{"compound": "amorphous InGaZnO4", "system": "O atom (bonded to 2 In and 2 Zn at 1.91 to 2.28 Å), defect-free, quenched sample 6", "method": "HSE06 on r²SCAN geometries", "remark": "such values missed their lab check; a learned potential made the glass", "nuclear quadrupole coupling constant C_Q of ¹⁷O [MHz]": -2.89}
{"compound": "a-InZnO (In:Zn = 5:1)", "system": "O atom (of a hydroxyl; neighbours In at 2.13 Å (which has 6 O), In at 2.42 Å (5 O), In at 2.50 Å (6 O), In at 2.62 Å (5 O); H at 1.014 Å; 1.01 Å from the defect) at interstitial H (charge -1; as a hydroxyl; nearest metals In at 2.5 Å, In at 2.6 Å, In at 2.6 Å, In at 2.7 Å and In at 3.0 Å)", "method": "HSE06 on r²SCAN geometries", "remark": "such values missed their lab check; a learned potential made the glass; it may ionize in a larger cell; metals trap two of the electrons, and in HSE06 such forms are almost never as stable as charge +1; includes a lasting rearrangement of the glass", "nuclear quadrupole coupling constant C_Q of ¹⁷O [MHz]": -3.97, "electric-field-gradient (EFG) asymmetry η": 0.19}
{"compound": "a-InZnO (In:Zn = 1:3)", "system": "O atom (bonded to 3 In and 1 Zn; 3.89 Å from the defect) at an O vacancy holding one H (charge +1; as H on metal; the missing O was bonded to 2 In and 2 Zn; nearest metals Zn at 1.8 Å, In at 2.2 Å, In at 2.4 Å, Zn at 2.6 Å and Zn at 3.0 Å)", "method": "HSE06 on r²SCAN geometries", "remark": "such values missed their lab check; a learned potential made the glass; the sign means little, as η is near 1", "nuclear quadrupole coupling constant C_Q of ¹⁷O [MHz]": -1.87}
{"compound": "amorphous phase of In-Ga-Zn-O with 4:1:1 cation stoichiometry", "system": "O atom (bonded to 4 In at 2.09 to 2.36 Å), defect-free, quenched sample 3", "method": "LAK on r²SCAN geometries", "remark": "such values missed their lab check; a learned potential made the glass", "nuclear quadrupole coupling constant C_Q of ¹⁷O [MHz]": 2.28}
{"compound": "a-GaZnO (Ga:Zn = 2:1)", "system": "O atom (bonded to 3 Ga; 1.63 Å from the defect) at interstitial H (charge -1; as a hydroxyl; nearest metals Ga at 2.4 Å, Zn at 2.4 Å, Ga at 2.7 Å, Ga at 2.9 Å and Ga at 2.9 Å)", "method": "LAK on r²SCAN geometries", "remark": "such values missed their lab check; a learned potential made the glass; metals trap two of the electrons, and in HSE06 such forms are almost never as stable as charge +1; includes a lasting rearrangement of the glass", "nuclear quadrupole coupling constant C_Q of ¹⁷O [MHz]": -2.09}
{"compound": "a-GaZnO (Ga:Zn = 1:5)", "system": "O atom (bonded to 1 Ga and 3 Zn; 2.91 Å from the defect) at an O vacancy holding one H (charge +1; as H on metal; the missing O was bonded to 2 Ga and 1 Zn; nearest metals Ga at 1.7 Å, Zn at 1.8 Å, Ga at 3.0 Å, Zn at 3.5 Å and Zn at 3.5 Å)", "method": "HSE06 on r²SCAN geometries", "remark": "such values missed their lab check; a learned potential made the glass; includes a lasting rearrangement of the glass", "nuclear quadrupole coupling constant C_Q of ¹⁷O [MHz]": 2.15}
{"compound": "a-InZnO (In:Zn = 1:5)", "system": "O atom (bonded to 4 Zn; 3.29 Å from the defect) at interstitial H (charge -1; as a hydroxyl; nearest metals In at 2.3 Å, Zn at 2.4 Å, Zn at 2.5 Å, Zn at 2.5 Å and Zn at 2.6 Å)", "method": "r²SCAN", "remark": "such values missed their lab check; a learned potential made the glass; metals trap two of the electrons, and in HSE06 such forms are almost never as stable as charge +1; the sign means little, as η is near 1", "nuclear quadrupole coupling constant C_Q of ¹⁷O [MHz]": -1.06, "electric-field-gradient (EFG) asymmetry η": 0.99}
{"compound": "amorphous phase of In-Ga-Zn-O with 1:1:4 cation stoichiometry", "system": "O atom (bonded to 1 Ga and 3 Zn; 3.24 Å from the defect) at an O vacancy (charge 0; the missing O was bonded to 1 In, 1 Ga and 2 Zn; nearest metals Ga at 1.6 Å, Zn at 1.7 Å, In at 2.4 Å, Zn at 2.6 Å and Zn at 3.3 Å)", "method": "HSE06 on r²SCAN geometries", "remark": "such values missed their lab check; a learned potential made the glass", "nuclear quadrupole coupling constant C_Q of ¹⁷O [MHz]": -2.46}
{"compound": "amorphous Ga-Zn oxide (Ga:Zn = 1:2)", "system": "O atom (bonded to 2 Ga and 2 Zn; to 1 Ga and 2 Zn without the defect; 2.44 Å from the defect) at interstitial H (charge -1; as H on metal; nearest metals Ga at 1.6 Å, Zn at 1.8 Å, Zn at 2.8 Å, Ga at 2.9 Å and Ga at 2.9 Å)", "method": "HSE06 on r²SCAN geometries", "remark": "such values missed their lab check; a learned potential made the glass; usually not the lowest form at this charge", "nuclear quadrupole coupling constant C_Q of ¹⁷O [MHz]": 3.34}
{"compound": "amorphous phase of In-Ga-Zn-O with 2:2:1 cation stoichiometry", "system": "O atom (bonded to 1 In and 2 Ga; to 1 In and 3 Ga without the defect; 3.03 Å from the defect) at interstitial H (charge -1; as a hydroxyl; nearest metals In at 2.6 Å, Ga at 2.7 Å, In at 2.8 Å, In at 2.9 Å and In at 2.9 Å)", "method": "HSE06 on r²SCAN geometries", "remark": "such values missed their lab check; a learned potential made the glass; the structure isn't a minimum in HSE06; metals trap two of the electrons, and in HSE06 such forms are almost never as stable as charge +1; includes a lasting rearrangement of the glass", "nuclear quadrupole coupling constant C_Q of ¹⁷O [MHz]": 4.14}
{"compound": "a-InZnO (In:Zn = 1:2)", "system": "O atom (bonded to 3 In and 1 Zn; 3.33 Å from the defect) at an O vacancy (charge +2; the missing O was bonded to 4 In; nearest metals In at 2.4 Å, In at 2.4 Å, In at 2.5 Å, In at 2.7 Å and Zn at 3.0 Å)", "method": "r²SCAN", "remark": "such values missed their lab check; a learned potential made the glass; the structure isn't a minimum in HSE06", "nuclear quadrupole coupling constant C_Q of ¹⁷O [MHz]": 2.24, "electric-field-gradient (EFG) asymmetry η": 0.29}
{"compound": "amorphous phase of In-Ga-Zn-O with 5:1:6 cation stoichiometry", "system": "O atom (bonded to 1 In and 3 Zn; 2.98 Å from the defect) at interstitial H (charge -1; as a hydroxyl; nearest metals Zn at 2.4 Å, Zn at 2.5 Å, In at 2.5 Å, Zn at 2.5 Å and In at 2.9 Å)", "method": "LAK on r²SCAN geometries", "remark": "such values missed their lab check; a learned potential made the glass; metals trap two of the electrons, and in HSE06 such forms are almost never as stable as charge +1; includes a lasting rearrangement of the glass", "nuclear quadrupole coupling constant C_Q of ¹⁷O [MHz]": 2.08}
{"compound": "amorphous phase of In-Ga-Zn-O with 3:2:1 cation stoichiometry", "system": "O atom (bonded to 1 In, 1 Ga and 1 Zn; 3.13 Å from the defect) at an O vacancy holding one H (charge +1; as H on metal; the missing O was bonded to 2 In and 1 Zn; nearest metals In at 1.9 Å, Zn at 2.3 Å, In at 2.6 Å, Ga at 2.9 Å and Ga at 3.3 Å)", "method": "LAK on r²SCAN geometries", "remark": "such values missed their lab check; a learned potential made the glass; includes a lasting rearrangement of the glass", "nuclear quadrupole coupling constant C_Q of ¹⁷O [MHz]": -5.27}
{"compound": "amorphous In-Ga-Zn oxide (In:Ga:Zn = 1:2:1)", "system": "O atom (bonded to 1 In, 1 Ga and 1 Zn; 3.06 Å from the defect) at an O vacancy holding two H (charge 0; as two H on metals; the missing O was bonded to 1 In, 2 Ga and 1 Zn; nearest metals Ga at 1.8 Å, Ga at 2.1 Å, In at 2.1 Å, Zn at 2.6 Å and Zn at 3.6 Å)", "method": "HSE06 on r²SCAN geometries", "remark": "such values missed their lab check; a learned potential made the glass", "nuclear quadrupole coupling constant C_Q of ¹⁷O [MHz]": 5.27}
{"compound": "amorphous phase of In-Ga-Zn-O with 3:1:1 cation stoichiometry", "system": "O atom (bonded to 3 In and 1 Zn; 3.16 Å from the defect) at an O vacancy (charge +2; the missing O was bonded to 2 In and 1 Zn; nearest metals In at 2.6 Å, In at 2.6 Å, Zn at 2.9 Å, Ga at 3.1 Å and In at 3.5 Å)", "method": "HSE06 on r²SCAN geometries", "remark": "such values missed their lab check; a learned potential made the glass; includes a lasting rearrangement of the glass", "nuclear quadrupole coupling constant C_Q of ¹⁷O [MHz]": 1.46}
{"compound": "amorphous phase of In-Ga-Zn-O with 1:1:2 cation stoichiometry", "system": "O atom (bonded to 2 Ga and 1 Zn; 2.99 Å from the defect) at interstitial H (charge +1; as a hydroxyl; nearest metals Zn at 2.3 Å, Ga at 2.4 Å, Ga at 2.7 Å, Zn at 2.9 Å and Zn at 3.1 Å)", "method": "r²SCAN", "remark": "such values missed their lab check; a learned potential made the glass; includes a lasting rearrangement of the glass", "nuclear quadrupole coupling constant C_Q of ¹⁷O [MHz]": 4.75, "electric-field-gradient (EFG) asymmetry η": 0.06}
{"compound": "amorphous phase of In-Ga-Zn-O with 2:1:1 cation stoichiometry", "system": "O atom (bonded to 3 In and 1 Ga; 3.99 Å from the defect) at interstitial H (charge -1; as a hydroxyl; nearest metals Zn at 2.5 Å, Zn at 2.6 Å, Ga at 2.7 Å, In at 2.8 Å and Ga at 3.0 Å)", "method": "r²SCAN", "remark": "such values missed their lab check; a learned potential made the glass; the structure isn't a minimum in HSE06; metals trap two of the electrons, and in HSE06 such forms are almost never as stable as charge +1; includes a lasting rearrangement of the glass", "nuclear quadrupole coupling constant C_Q of ¹⁷O [MHz]": 4.49, "electric-field-gradient (EFG) asymmetry η": 0.16}
{"compound": "a-InGaO (In:Ga = 1:1)", "system": "O atom (bonded to 2 In and 1 Ga; 3.61 Å from the defect) at interstitial H (charge -1; as a hydroxyl; nearest metals Ga at 2.4 Å, Ga at 2.4 Å, Ga at 2.6 Å, In at 2.9 Å and In at 3.1 Å)", "method": "r²SCAN", "remark": "such values missed their lab check; a learned potential made the glass; it may ionize in a larger cell; metals trap two of the electrons, and in HSE06 such forms are almost never as stable as charge +1; includes a lasting rearrangement of the glass; the sign means little, as η is near 1", "nuclear quadrupole coupling constant C_Q of ¹⁷O [MHz]": 5.75, "electric-field-gradient (EFG) asymmetry η": 0.96}
{"compound": "amorphous In-Ga-Zn oxide (In:Ga:Zn = 4:2:3)", "system": "O atom (bonded to 2 In and 1 Zn; to 2 In and 2 Zn without the defect; 2.71 Å from the defect) at an O vacancy holding one H (charge +1; as H on metal; the missing O was bonded to 2 In and 2 Zn; nearest metals In at 2.0 Å, Zn at 2.2 Å, In at 2.3 Å, Zn at 2.6 Å and In at 3.4 Å)", "method": "HSE06 on r²SCAN geometries", "remark": "such values missed their lab check; a learned potential made the glass", "nuclear quadrupole coupling constant C_Q of ¹⁷O [MHz]": 4.34}
{"compound": "amorphous In2O3", "system": "O atom (bonded to 3 In; to 4 In without the defect; 3.16 Å from the defect) at an O vacancy (charge +2; the missing O was bonded to 3 In; nearest metals In at 2.1 Å, In at 2.5 Å, In at 3.3 Å, In at 3.4 Å and In at 3.5 Å)", "method": "LAK on r²SCAN geometries", "remark": "such values missed their lab check; a learned potential made the glass; includes a lasting rearrangement of the glass", "nuclear quadrupole coupling constant C_Q of ¹⁷O [MHz]": -2.78}
{"compound": "a-InZnO (In:Zn = 1:1)", "system": "O atom (bonded to 2 In and 2 Zn; 2.87 Å from the defect) at an O vacancy holding one H (charge -1; as H on metal; the missing O was bonded to 2 In and 1 Zn; nearest metals In at 1.9 Å, Zn at 2.1 Å, In at 2.2 Å, In at 3.2 Å and Zn at 3.6 Å)", "method": "r²SCAN", "remark": "such values missed their lab check; a learned potential made the glass; the structure isn't a minimum in HSE06; it may ionize in a larger cell; metals trap two of the electrons, and in HSE06 such forms are almost never as stable as charge +1", "nuclear quadrupole coupling constant C_Q of ¹⁷O [MHz]": 1.37, "electric-field-gradient (EFG) asymmetry η": 0.82}
{"compound": "amorphous phase of In-Ga-Zn-O with 2:1:2 cation stoichiometry", "system": "O atom (bonded to 1 In, 1 Ga and 1 Zn; 3.11 Å from the defect) at interstitial H (charge -1; as H on metal; nearest metals Zn at 1.6 Å, Zn at 1.7 Å, Ga at 2.8 Å, Zn at 3.3 Å and Ga at 3.3 Å)", "method": "LAK on r²SCAN geometries", "remark": "such values missed their lab check; a learned potential made the glass; usually not the lowest form at this charge", "nuclear quadrupole coupling constant C_Q of ¹⁷O [MHz]": 5.27}
{"compound": "amorphous phase of In-Ga-Zn-O with 1:4:1 cation stoichiometry", "system": "O atom (bonded to 3 Ga; 3.38 Å from the defect) at an O vacancy (charge 0; the missing O was bonded to 1 In and 2 Ga; nearest metals Ga at 1.6 Å, Ga at 1.7 Å, In at 2.0 Å, Ga at 3.0 Å and Ga at 3.3 Å)", "method": "HSE06 on r²SCAN geometries", "remark": "such values missed their lab check; a learned potential made the glass", "nuclear quadrupole coupling constant C_Q of ¹⁷O [MHz]": 6.57}
{"compound": "amorphous phase of In-Ga-Zn-O with 1:3:2 cation stoichiometry", "system": "O atom (bonded to 2 Ga and 2 Zn at 1.91 to 2.17 Å), defect-free, quenched sample 3", "method": "r²SCAN with semicore states", "remark": "such values missed their lab check; a learned potential made the glass; the sign means little, as η is near 1", "nuclear quadrupole coupling constant C_Q of ¹⁷O [MHz]": 2.98}